DFT results

formula  space group  system  method  remark  result
Ni9ZnSi2  P4/mmm  -  PET-OMat-S (machine-learned potential)  without LO-TO splitting  ω_max(Γ) 314 1/cm
Pb2Cd2SSe3  Cm  at 1.5 GPa  WC  doubtful  m_e* 0.20 m₀
BiIn  #129  biaxial ε_∥ = -3.6%, (100) plane  DFT (PBEsol)  doubtful  avg. Fermi velocity v_F 6.605 10⁵ m/s; strain energy per atom 11.18 meV per atom
Cu7W  #225  -  GFN1-xTB (tight binding)  -  average volume per atom 15 Å^3/atom
Ag2SnSe2Te  Cmc21  at 1.5 GPa  mBJ  -  calculated lowest direct band-gap energy E_dir 0.701 eV
Tm2PdPtP2  P-4m2  -  DFT (PBEsol)  -  spin polarisation of the electronic states near the Fermi level -89.68 %; largest atomic spin magnetic moment 1.555 μ_B
BiInK2Cl6  #146  -  r2SCAN meta-GGA  -  average volume per atom 34 Å^3/atom
SnNiRu2Si2  #123  cell parameters taken from Ru2NiGeSi2  DFT (PBEsol)  -  electronic density of states near the Fermi level (within about 0.2 eV) 0.380 states/eV per atom; isotropic Poisson ratio (VRH) 0.363; longitudinal sound speed in the polycrystalline material 6.608 km/s; shear sound speed (polycrystalline) 3.064 km/s; Debye temperature from elastic wave velocities 445.1 K
Co3Mn  #194  +2% (0001) biaxial strain, out-of-plane dimension fixed  MEAM (force field)  -  strain energy per atom 11.41 meV per atom; avg. in-plane stress (+ = tension) 7.776 GPa
AlFeNbMg  #216  cell parameters taken from MgNbRuAl  PET-OMat-S (machine-learned potential)  -  Voigt–Reuss–Hill shear modulus 42.61 GPa; VRH Young's modulus 113.0 GPa; elastic constant C11 154.2 GPa; elastic constant C12 85.35 GPa; elastic constant C44 49.16 GPa; isotropic Poisson ratio (VRH) 0.326
GeSb4S7  P-3m1  -  rev-vdW-DF2  -  elastic constant C33 43.08 GPa; elastic constant C44 24.38 GPa; isotropic Poisson ratio (VRH) 0.228
Ga3Rh4Zr  #166  biaxial ε_∥ = +2%, (0001) plane  vdW-DF-cx  -  electronic density of states near the Fermi level (within about 0.2 eV) 0.612 states/eV per atom